Within rev-vdW-DF2, the band of the N-H stretch of hydrogen-bonded NH bonded to two Si (the higher in wavenumber of 2 such; one mode per cell) at the reacting site after the step N-H* + SiHCl3 → N-SiHCl2* + HCl on β-Si₃N₄(0001) with surface densities of 6.0 nm⁻² for NH₂ and 6.0 nm⁻² for NH (A_cell = 1.5 nm²) (remark: such values missed their lab check in r2SCAN+rVV10; the product may have lower forms) is found to have an ω_harm of 3170 1/cm. the reaction O2* → 2 O* on Ir(111) precovered with 2.5 Me-amd per nm² (1.61 nm² cell, Me-amd: N,N'-dimethylacetamidinate) was studied in optB88-vdW//rev-vdW-DF2 (remark: not checked against measurements; an adsorbed state may be short-lived), where its surface reaction energy ΔE, each adsorbate in its own cell equals -2.10 eV. An O atom (bonded to 1 In and 2 Ga; 3.48 Å from the defect) at an O vacancy (charge +2; the missing O was bonded to 2 Ga and 1 Zn; nearest metals Ga at 2.0 Å, Ga at 2.3 Å, Ga at 2.6 Å, Zn at 2.7 Å and In at 3.4 Å) in amorphous 1:4:1 indium-gallium-zinc oxide was studied in DFT (r2SCAN) (remark: such values missed their lab check; a learned potential made the glass; includes a lasting rearrangement of the glass), where its ¹⁷O quadrupole coupling C_Q (eQV_zz/h) equals 5.48 MHz and its asymmetry parameter η of the electric field gradient tensor equals 0.08. Within transition-state theory on r²SCAN+rVV10, the reaction PH3(g) → PH2* + H* (dissociative adsorption; PH2 goes to the Ga atom and H to the P atom) at two bonded surface atoms (bare Ga and bare P) on GaAs(110) surface without adsorbates (lateral cell area of 1.35 nm²) (remark: this method missed its lab check on barriers) is found to have a log10 r (r in s⁻¹ per free site), from the gas phase at 1 Torr and 400 °C of -0.3, a log10 r (r in s⁻¹ per free site), from the gas phase at 1 Torr and 550 °C of 0.2, a log10 r (r in s⁻¹ per free site), from the gas phase at 1 Torr and 700 °C of 0.6, a log10 of the surface reaction rate constant in s⁻¹, starting from the adsorbed state, at 400 °C of 4.0, a log10 of the surface reaction rate constant in s⁻¹, starting from the adsorbed state, at 550 °C of 5.5 and a log10 of the surface reaction rate constant in s⁻¹, starting from the adsorbed state, at 700 °C of 6.6. Indium replacing magnesium (In_Mg) in ordered Mg₀.₇₅Cd₀.₂₅Te [P4̄3m, cubic] (atomically ordered alloy) was studied in DD-RSH-CAM (remark: spin-orbit coupling matters here, and is left out; a charge may not be stable; this method missed its lab check), where its ε(+/0) − Ev equals 2.63 eV, its Ec − ε(+/0) equals 0.72 eV, its ε(0/-) − Ev equals 2.65 eV and its Ec − ε(0/-) equals 0.71 eV. The band of the antisymmetric C-H stretch of CH3 bonded to N (mixed with the C-H stretch of CH3 bonded to N; the 2nd highest in wavenumber of 3 such; 7 modes per cell) at the reacting site after the step Hf(NMe2)4 → Hf(NMe2)3* + NMe2* on AlN(101̄0) (bare) (A_cell = 0.9 nm²) was studied in r²SCAN+rVV10 (remark: the product may have lower forms), where its mean bond distance of the stretching bonds equals 1.099 Å and its interatomic force constant along the bond axis, from the Cartesian Hessian equals 28.1 eV/Å². the gas-phase dissociative ionization e⁻ + TeH(NHtBu) → TeH + NHtBu⁺ (rearranged) + 2 e⁻ was studied in ωB97M-V//ωB97X-D3(BJ) (remark: not checked against measurements), where its thermodynamic threshold energy at 0 K equals 6.82 eV. Within BEEF-vdW on rev-vdW-DF2 geometries, an ordered monolayer of the carboxylic acid C19H38O2 (R-COOH → RCOO* + H*, R = octadecyl, H* on a surface anion) on pristine (0001) surface of hexagonal La₂O₃ (grafting density 4.99 molecules/nm², 2 per simulation cell) (remark: not checked against measurements; includes a rearrangement of the surface) is found to have an energy of reaction per attached molecule starting from the unfunctionalised substrate and the gas (negative if downhill) of -1.45 eV. Within LAK on r²SCAN geometries, a Ga atom (bonded to 4 O at 1.84 to 1.96 Å) in amorphous 2:3:1 indium-gallium-zinc oxide (no defects, quench #3) (remark: such values missed their lab check; a learned potential made the glass) is found to have a ⁷¹Ga C_Q of -24.1 MHz. Within r²SCAN on r²SCAN+rVV10 geometries, a free-standing (-111) film of 6 cation layers cut from monoclinic (P21/c) Hf0.5Zr0.5O2 (Hf and Zr in alternate planes, with 2 H2O taken up on each face, doped with 2 N for O and 1 O vacancy per 44 Å² cell, dopants in the middle layers) (remark: not checked against measurements) is found to have an E_sol (NH₃ in, H₂O out) of 3.231 eV per N. Within r²SCAN-D4/SMD//B3LYP-D4 with no outer waters, the aqueous conversion of [Ba(C2H3O2)(H2O)8]⁺ (tricapped trigonal prismatic, singlet, ligand bound by 1 carboxyl O) to [Ba(C2H3O2)(H2O)7]⁺ (tricapped trigonal prismatic, singlet, ligand bound by 2 carboxyl O) (balanced by liquid water; ligand, in any protonation state: acetate) (remark: not checked against measurements) is found to have a standard Gibbs free energy change at 25 °C of -2.6 kJ mol⁻¹. Within rev-vdW-DF2, an ordered monolayer of the sulfonic acid C10H5F17O3S (R-SO3H → RSO3* + ½ H2, R = 1H,1H,2H,2H-perfluorodecyl) on Mo(110) (clean surface) (grafting density 3.58 molecules/nm², 1 per simulation cell) (remark: not checked against measurements) is found to have an energy of reaction per attached molecule starting from the unfunctionalised substrate and the gas (negative if downhill) of -3.12 eV, an area-normalised energy of reaction between the uncoated substrate and the vapour (negative when exothermic) of -11.2 eV/nm² and a work function of the bare surface of 4.86 eV. Within binary-encounter-Bethe (BEB) theory on G0W0 levels//ωB97X-D3(BJ), gaseous SnCl2(NEtMe) (name: dichloro(ethylmethylamido)tin) (remark: not checked against measurements) is found to have a total ionization cross section at an incident electron energy of 70 eV of 22.6 Å², a total ionization cross section at an incident electron energy of 100 eV of 21.5 Å², a total ionization cross section at an incident electron energy of 200 eV of 16.5 Å², a total ionization cross section at an incident electron energy of 500 eV of 9.41 Å² and a total ionization cross section at an incident electron energy of 1000 eV of 5.63 Å². MoF₅ adsorbed on (112)-oriented, Si-terminated tetragonal MoSi₂ after prior adsorption of 5.6 I atoms/nm² (lateral cell area: 1.24 nm²) was studied in r²SCAN+rVV10//rev-vdW-DF2 (remark: the same calculation in rev-vdW-DF2 missed its lab check on clean surfaces; the surface itself rearranges; the layer rearranges into a higher form than its reference, and a lower one may exist; the search may have missed a lower arrangement of the layer), where its chemisorption or physisorption energy (negative if bound) equals -1.41 eV. atomic hydrogen adsorbed on the Si-terminated (110) surface of Mo₃Si with 11.8 preadsorbed nitrogen atoms per nm² (lateral cell area: 1.35 nm²) was studied in rev-vdW-DF2 (remark: the surface itself rearranges; the layer rearranges into a higher form than its reference, and a lower one may exist; the layer has a lower arrangement that the search missed; may include a further rebuilding of the surface), where its Bader charge on the adsorbate (net) equals -0.65 e, its ΔWF on adsorption equals -0.02 eV and its highest harmonic vibrational frequency of the adsorbate equals 2140 1/cm. Within ωB97M-V/SMD//B3LYP-D4 with no outer waters, the aqueous conversion of [Cu(C6H15NO3)(H2O)]²⁺ (trigonal bipyramidal, doublet, ligand bound by 3 alcohol OH and 1 amine N, protonated at coordinated alcohol O ×3) to [Cu(C6H15NO3)(H2O)2]²⁺ (octahedral, doublet, ligand bound by 3 alcohol OH and 1 amine N, protonated at coordinated alcohol O ×3) (balanced by liquid water; ligand, in any protonation state: triethanolamine) (remark: not checked against measurements; a structure keeps a stray imaginary mode) is found to have a standard Gibbs free energy change at 25 °C of -0.3 kJ mol⁻¹. Ca on Y's site next to Ca on Y's site in cubic Y2O3 [Ia-3] (in its lowest form at each charge) was studied in DD-r²SCAN (remark: not checked against measurements), where its lowest principal value of the force dipole tensor at defect charge q = 0 (positive when it dilates the crystal) equals 0.2 eV, its middle principal value of the elastic dipole tensor Pij at q = 0 (positive = expands the crystal) equals 9.1 eV and its largest principal value of the elastic dipole tensor in charge state 0 (positive for lattice expansion) equals 11.4 eV. Within DFT (PBEsol), W migration by the vacancy mechanism in rutile GeO2 [P42/mnm] (path: the lowest for long-range travel along one line, on Ge's site, paired with a vacancy of Ge, charge -2) (remark: not checked against measurements) is found to have a lowest principal component of the activation elastic dipole tensor, transition state minus the orientation average of the ground state (positive if the crystal expands) of 0.5 eV, an intermediate principal value of the saddle-point elastic dipole tensor relative to the orientation-averaged ground state (positive = expansive) of 5.9 eV and a largest principal value of the saddle-point elastic dipole tensor relative to the orientationally averaged ground-state dipole tensor (positive for lattice expansion) of 26.6 eV. Within HSE06-D3(BJ)//r²SCAN+rVV10, the ligand transfer F* + GeCl4 → Cl* + GeFCl3, which hands Cl to a top Ga atom (originally bonded to 3 F and 2 O) on fluorinated β-Ga2O3(010), with 11.6 F per nm² (1.37 nm² cell) (remark: not checked against measurements; the ligand ends on another atom; the surface is metastable, as it has a lower form) is found to have a reaction energy from the deepest bound state found to the separated products of 0.95 eV. Within r²SCAN+rVV10, a surface In atom (bonded to 5 O, and to Cl of the adsorbate; 0.8 Å below the adsorbate-free surface's top heavy atom; one of 2 alike) beside reacted SiCl4 (split into Cl3Si (on O) and Cl (on In)) on bare (111) surface of cubic bixbyite In₂O₃ (surface coverage 0.56 nm⁻²) (remark: other products may be lower) is found to have a length of the shortest indium–oxygen bond of 2.13 Å, a largest bond length d(In–O) of 2.32 Å and a distance from surface In to the bonded Cl atom of the adsorbate of 2.70 Å. Within r²SCAN ΔSCF on r²SCAN+rVV10 geometries, a surface W atom (bonded to 10 W, and to N of the adsorbate; 0.2 Å above the adsorbate-free surface's top heavy atom; one of 3 alike) beside intact adsorbed Hf(NEtMe)4 on adsorbate-free W (110) facet (surface coverage 0.67 nm⁻²) (remark: its lab check passed, but had no case like this) is found to have a W 4f7/2 core-level binding energy (CLBE, Fermi-level reference, aligned to one measured peak) of 31.29 eV, a tungsten 4f7/2 core-electron binding energy shift (ΔCEBE) from the same level in the substrate of -0.10 eV, a ΔBE_initial(W 4f7/2) vs. substrate peak of 0.03 eV and a final-state term of ΔEB(W 4f7/2) relative to the substrate peak of -0.13 eV. an M-phase (P21/c) ZrO₂ (001) film with 6 layers of metal ions and vacuum on both sides (2×1 cell, bare faces, 2 nitrogen in place of oxygen and 1 oxygen vacancy per 54 Å² cell, dopants in the second cation layer) was studied in r²SCAN+rVV10 (remark: not checked against measurements; includes a move of the O vacancy to the surface), where its average bond-vector distortion on doping, cation layer 1 counted from the dopant side equals 0.42 Å, its average bond-vector distortion on doping, cation layer 2 counted from the dopant side equals 0.24 Å, its average bond-vector distortion on doping, cation layer 3 counted from the dopant side equals 0.07 Å, its average bond-vector distortion on doping, cation layer 4 counted from the dopant side equals 0.03 Å, its average bond-vector distortion on doping, cation layer 5 counted from the dopant side equals 0.02 Å and its average bond-vector distortion on doping, cation layer 6 counted from the dopant side equals 0.01 Å. Ga on Ge's site next to In on Ge's site in diamond-cubic Ge [Fd-3m] (net spin 1 μB at charge -1 and 0 μB at charge -2) was studied in hybrid DFT (HSE06) (remark: the pair isn't bound at some charges), where its ε(-/2-) − Ev equals 0.42 eV and its Ec − ε(-/2-) equals 0.38 eV. Within LAK on r²SCAN geometries, a Ga atom (bonded to 5 O; to 4 O without the defect; 3.24 Å from the defect) at an O vacancy (charge 0; the missing O was bonded to 2 In, 1 Ga and 1 Zn; nearest metals In at 1.8 Å, Zn at 1.9 Å, In at 2.3 Å, Zn at 3.2 Å and Ga at 3.2 Å) in amorphous In-Ga-Zn oxide (In:Ga:Zn = 1:3:2) (remark: such values missed their lab check; a learned potential made the glass; includes a lasting rearrangement of the glass) is found to have a ⁷¹Ga C_Q of 36.9 MHz. Within harmonic transition-state theory on r²SCAN+rVV10//rev-vdW-DF2, the reaction HI* → H* + I* on Ru(0001) precovered with 1.9 (MeCp) per nm² (1.59 nm² cell) (remark: the same calculation in rev-vdW-DF2 missed its lab check on clean surfaces' barriers; any barrier to entering the layer is left out) is found to have a log10 of the reactive uptake coefficient at 300 °C, excluding site blocking by the layer of 0.0. Within DFT (r2SCAN), cubic rocksalt (B1) GaN with lithium and hafnium substituting 12.5% and 25% of the cations, respectively (fully relaxed Ga₃₀Hf₁₂Li₆N₄₈ supercell, one special quasi-random structure) (remark: the same calculation in r2SCAN+rVV10 missed its lab check) is found to have a ΔE relative to wurtzite of 314.6 meV per formula unit. The band of the Se-H stretch of weakly hydrogen-bonded SeH bonded to Si (one mode per cell) at the reacting site after the step H2Se(g) → SeH* + H* (at the two atoms of one dimer (bare Si and bare Si)) on otherwise Cl-covered Si(001)-2×1 (2.4 nm² cell) was studied in r²SCAN+rVV10 (remark: the product may have lower forms), where its ω_harm equals 2388 1/cm and its harmonic frequency with H replaced by D equals 1700 1/cm. Within RPBE on r²SCAN geometries, Ir migration by the vacancy mechanism in MoC [P-6m2] (on Mo's site, paired with a vacancy of Mo) (remark: not checked against measurements; activation energies built on it missed their lab check) is found to have a diffusion barrier along [001] of 3.40 eV, an upper bound on the 3D migration barrier of 3.67 eV and an E_saddle,max (solute hops) − E_min (solute–vacancy pair) of 1.68 eV. Within ωB97M-V//ωB97X-D3(BJ), the gas-phase ion-pair formation e⁻ + ZrPh(OMe)3 → Zr(OMe)3⁺ + Ph⁻ + e⁻ (remark: not checked against measurements) is found to have a thermodynamic threshold energy at 0 K of 8.28 eV. the reaction AlH(dmap)* → Al(dmap)* + H* on Al-terminated NiAl(100) (dmap: 1-dimethylamino-2-propoxide) was studied in optB88-vdW//rev-vdW-DF2 (remark: the same calculation in rev-vdW-DF2 missed its lab check), where its reaction barrier measured from the adsorbed reactant equals 0.38 eV. Within rev-vdW-DF2, Ti at one N site 2.1 Å deep in the TiN(100) slab (relaxed Ti position: off-site) (remark: metastable, as a structure with a displaced host atom lies over 1 eV lower) is found to have a Ti height above the topmost atoms of the clean surface of -2.54 Å, a Ti displacement from the ideal lattice site of 0.90 Å, a distance d(Ti–Ti) to the nearest Ti of 2.11 Å, a shortest Ti–N distance of 2.21 Å, a partial charge on Ti from Bader analysis of 0.19 e and a Δr_max (host atoms) of 0.45 Å. Within r²SCAN molecular dynamics, a recoiling Sb atom in Sb2Te3 (tetradymite structure, bonded to 6 Te, 140-atom cell at 0 K, at r2SCAN+rVV10's lattice, kicked along [-1 0.13 0.87 0.07], 18° from pointing at a bonded neighbour, on a line that passes 0.9 Å from the Te atom 2.8 Å ahead) is found to have a peak kinetic energy of the most energetic secondary recoil for a primary recoil of 24.8 eV of 15.8 eV, a peak kinetic energy of the most energetic secondary recoil for a primary recoil of 29.7 eV of 18.8 eV, a peak kinetic energy of the most energetic secondary recoil for a primary recoil of 32.6 eV of 20.4 eV and a peak kinetic energy of the most energetic secondary recoil for a primary recoil of 35.7 eV of 22.2 eV.